LDA (VWN) gives Ti2CoCu [Fm-3m] a density of states within about 0.4 eV of the Fermi level of 1.218 states/eV per atom.